| Compound | Symmetry | Method | Formation enthalpy [eV per atom] | expt. |
|---|---|---|---|---|
| Sr3Ni8B8 | C2/m | r2SCAN | -0.34 | - |
| SrIn2WTe6 | P1 | r2SCAN | -0.65 | - |
| LiBiO2 | Fdd2 | optB86b-vdW | -1.50 | - |
| La3BiO6 | Cmc21 | r2SCAN | -3.08 | - |
| Nb2V3Ge | R-3m | r2SCAN | -0.27 | - |
| LuMn2Ge2 | I4/mmm | r2SCAN | -0.50 | - |
| Ba2TcO4 | I4/mmm | HSE06 | -2.41 | - |
| Cu2CoSbO5 | Cm | r2SCAN+U+rVV10 | -1.11 | - |
| TaMo2C2 | Cmcm | r2SCAN | -0.30 | - |
| CoRhGe | Pnma | r2SCAN | -0.24 | - |
| Pt2O3 (platinum(III) oxide) | P2/m | r2SCAN | -0.52 | - |
| YZr2Te3 | P-6m2 | r2SCAN+rVV10 | -1.21 | - |
| Mo7Si3 | I-4m2 | r2SCAN | -0.27 | - |
| BaCuMgAlSe4 | I-4 | r2SCAN+rVV10 | -1.28 | - |
| CdI2-type titanium ditelluride | - | optB86b-vdW | -0.71 | formation enthalpy -50.9 kcal/mol |
| NdFe10Si2 | Immm | r2SCAN | -0.15 | - |